Calculated properties

reconstructed clean C54-TiSi2(001) after adsorption of 7.7 O per nm², removal of one surface atom as TiO2(g), surface area of 1.57 nm² per cell | r2SCAN+rVV10 (remark: not checked against measurements; a rebuilt layer, which a real surface needn't reach; an upper bound) | energy required for removal at the least strongly held site found, any ligands being taken from the surface: 7.36 eV
Al-terminated θ-CuAl2(001) precovered with 2.2 hfac per nm², with Al(CH3)2Cl adsorbed, 1.83 nm² cell, hfac: hexafluoroacetylacetonate | optB88-vdW//rev-vdW-DF2 (remark: the same calculation in rev-vdW-DF2 missed its lab check on clean surfaces; the layer rearranges into a lower form than its reference; the layer has a lower arrangement that the search missed; the search may have missed a lower arrangement of the layer) | chemisorption or physisorption energy (negative if bound): -1.11 eV
Ge(111), with one H on each top Ge atom, etch step (*Ge)SiHCl2 + HF(g) → *GeH + SiHCl2F(g) (HF breaking the last Si-Ge back bond), 1.25 nm² cell | r2SCAN+rVV10 | Si-F distance at the transition state (a bond that the reaction forms): 1.91 Å | Ge-H distance at the transition state (a bond that the reaction forms): 1.86 Å | fluorine–hydrogen separation in the transition state for the bond that breaks: 1.17 Å | silicon–germanium separation in the transition state for the bond that breaks: 2.64 Å | lower bound for the imaginary wavenumber at the transition state: 936 cm-1
Mn-doped Ru(0001)/bcc Ta(110) coincidence interface, one impurity atom per 0.76 nm², near-coincidence match of 6:5 surface cells, in-plane rotation 19.5°, misfit accommodated by straining the tantalum 0.2% and -1.8% | r2SCAN (remark: this method missed its lab check; an idealized interface, with no sites tried inside the Ta; the conductor would break within itself first) | solute-induced change in the work of separation per solute atom in the Rice-Wang model, solute on the Ta side after fracture (negative = embrittling): 0.19 eV | work of separation with solute minus that without, per area (solute on the Ta side of the fracture): 0.04 J/m^2
β-Si3N4(0001) functionalized with 6.0 NH2 and 6.0 NH per square nanometer, reaction N-SiI3* + NH3 → N-SiI2(NH2)* + HI (co-reactant's ligand exchange; following N-H* + SiI4 → N-SiI3* + HI; the grafted Si is bonded to one NH of the surface), in-plane supercell area of 1.50 nm² | RPBE//r2SCAN+rVV10 (remark: not checked against measurements) | reactant adsorption energy (negative if bound): 0.09 eV | reaction energy after byproduct desorption, relative to the separated reactants: 0.11 eV | reaction energy from separated reactants to separated products at the most favorable site found: -0.02 eV | energy of the adsorbed products relative to the separated reactants, prior to desorption: 0.14 eV | energy of desorption of the volatile reaction product: -0.02 eV
amorphous indium-gallium oxide (1:2 In:Ga), O atom (bonded to 3 Ga at 1.86 to 1.95 Å), quenched, defect-free, sample ID 6 | HSE06 on r2SCAN geometries (remark: such values missed their lab check; a learned potential made the glass) | ¹⁷O quadrupole coupling C_Q (eQV_zz/h): 6.10 MHz
hydroxylated m-HfO2(-111) with 2.3 terminal OH, 2.3 bridging OH and 2.3 H2O per nm², surface O atom (bonded to H and Hf, and to Si of the adsorbate; accepting an H bond from O, donating an H bond to Cl; 0.1 Å above the adsorbate-free surface's top heavy atom) beside reacted Si2Cl6 (split into Cl4Si2 (on O) and 2 × Cl (on Hf)), θ = 0.76 nm⁻² | r2SCAN ΔSCF on r2SCAN+rVV10 geometries (remark: its lab check passed, but had no case like this; other products may be lower) | O 1s core-level binding energy (CLBE, from the surface's pre-adsorption vacuum level, aligned to one measured peak): 537.32 eV | binding energy offset of the oxygen 1s photoemission peak from the substrate's own peak: 2.58 eV | initial-state contribution to the substrate-referenced oxygen 1s binding-energy shift: 1.53 eV | final-state contribution to the O 1s core-level shift relative to the substrate peak: 1.05 eV
COOH/Ru(10-15) precovered with tmm at a density of 2.2 nm⁻², 1.35 nm² cell, tmm: trimethylenemethane | optB88-vdW//rev-vdW-DF2 (remark: the same calculation in rev-vdW-DF2 missed its lab check on clean surfaces; the layer rearranges into a lower form than its reference; the search may have missed a lower arrangement of the layer) | energy of formation from H2O(g), CH4(g) and H2(g): 0.77 eV | change in adsorption energy relative to the clean surface (positive = weaker binding): 0.07 eV
gaseous ScBr3, name: scandium tribromide | G0W0@ωB97X-D3(BJ)//ωB97X-D3(BJ) (remark: not checked against measurements) | ionization energy of occupied level 1, counted from the highest, degenerate levels grouped: 10.8 eV | ionization energy of occupied level 2, counted from the highest, degenerate levels grouped: 11.3 eV | ionization energy of occupied level 3, counted from the highest, degenerate levels grouped: 11.4 eV | ionization energy of occupied level 4, counted from the highest, degenerate levels grouped: 11.9 eV | ionization energy of occupied level 5, counted from the highest, degenerate levels grouped: 12.7 eV | ionization energy of occupied level 6, counted from the highest, degenerate levels grouped: 23.6 eV
second intermediate in the aqueous cleavage of the Si-N bond of Si(OH)3-NHSi(OH)3 (a cluster model of silicon nitride) by F⁻ with NH4⁺, 3 further explicit waters, etchant at 1 mol/L, its parts already together, associative path; at this point: adduct | ωB97M-V/SMD//B3LYP-D4 | Wiberg bond index (WBI) for the Si-N bond to the departing group: 0.41 | intrinsic atomic orbital (IAO) charge on the Si center: 1.90 e | leaving-nitrogen IAO charge: -0.97 e | WBI of the newly formed Si–F bond: 0.52
α-aluminum oxide in R-3c, yttrium-oxygen pair (Y_{Al}–O_{i}), charge +2, spin 1, about C1 symmetry, nucleus: O with 3 Al at 1.90 to 2.17 Å, 1 O at 2.08 Å and 1 Y at 2.35 Å, 4.87 Å from the atom with the most spin | HSE06 | principal component of A(¹⁷O) with the smallest absolute value: 21.6 MHz | intermediate-magnitude principal value of the ¹⁷O hyperfine tensor: 21.6 MHz | largest-magnitude principal value of the ¹⁷O hyperfine tensor: -120 MHz | core contribution to the ¹⁷O Fermi contact term: 40.0 MHz
a-In–Ga–Zn–O with cation ratio In:Ga:Zn = 1:1:2, Ga atom (bonded to 4 O; 3.34 Å from the defect) at an O vacancy (charge +2; the missing O was bonded to 4 Zn; nearest metals Zn at 2.2 Å, Zn at 2.5 Å, Zn at 2.6 Å, Ga at 3.3 Å and Ga at 3.6 Å) | LAK on r2SCAN geometries (remark: such values missed their lab check; a learned potential made the glass) | ⁷¹Ga quadrupole coupling C_Q (eQV_zz/h): 18.6 MHz
HfO2/SiO2 gate stack on Si(110), O atom (bonded to 1 H at 0.96 Å and 2 Hf at 2.00 to 2.33 Å; bonded to the added H; 2.9 Å into the amorphous HfO2 from the SiO2/HfO2 interface nearest the channel's lower face) at interstitial H (charge +1; 2.4 Å into the amorphous HfO2 from the SiO2/HfO2 interface nearest the channel's lower face) in a stack | r2SCAN ΔSCF on HSE06 geometries (remark: atoms' shifts narrowly missed their lab check; one small model of the interface) | O 1s core-level shift relative to the same atom in the defect-free structure: 2.46 eV
InGaZnO4 (R3m) with Ge on 25% of the Zn sites (3.1×10²¹ cm⁻³), crystal with Ga and Zn in separate layers, periodic array of neutral dopants, at the undoped r2SCAN lattice, site symmetry m, no spin-orbit coupling | r2SCAN (remark: not checked against measurements; the host is distorted throughout the cell) | doped-to-undoped conduction band velocity ratio at the filling level for one electron per dopant, corrected for supercell band folding: 0.89 | Bloch spectral weight of the unfolded CB where EF would lie if each dopant donated one electron: 69 % | site-projected CB weight on Ge (at the filling level for 1 electron/dopant): 4.9 % | pre-doping CB weight on the replaced atom at EF for 1 e⁻ per dopant: 1.9 %
a-In–Ga–Zn–O with cation ratio In:Ga:Zn = 2:1:2, O atom (bonded to 2 In and 1 Zn; 3.34 Å from the defect) at an O vacancy (charge +2; the missing O was bonded to 3 In; nearest metals In at 2.3 Å, In at 2.4 Å, In at 2.5 Å, Zn at 3.2 Å and In at 3.4 Å) | r2SCAN (remark: not checked against measurements; a learned potential made the glass; includes a lasting rearrangement of the glass; without the cell's charged background, about 0.2 eV higher per unit of positive charge; with the core hole its sign may differ) | ΔEB(O 1s, initial state) with respect to the pristine-film O average: -0.15 eV | ΔEB(O 1s, initial state) with respect to the same site in the defect-free cell: 0.32 eV
gaseous GeCl3(dmae), name: trichloro(2-dimethylaminoethoxy)germane | G0W0@ωB97X-D3(BJ)//ωB97X-D3(BJ) | ionization energy of occupied level 1, counted from the highest, degenerate levels grouped: 10.7 eV | ionization energy of occupied level 2, counted from the highest, degenerate levels grouped: 10.7 eV | ionization energy of occupied level 3, counted from the highest, degenerate levels grouped: 11.0 eV | ionization energy of occupied level 4, counted from the highest, degenerate levels grouped: 11.6 eV | ionization energy of occupied level 5, counted from the highest, degenerate levels grouped: 11.6 eV | ionization energy of occupied level 6, counted from the highest, degenerate levels grouped: 11.9 eV